First-principles data

Task: estimate the r2SCAN meta-GGA result for HfTiNi2P2 (Pmn21).
Answer: theoretical density 8.61 g/cm^3, energy relative to competing phases 32 meV atom⁻¹, energy of cohesion 5.63 eV per atom and DOS(E_F) 0.51 per eV per atom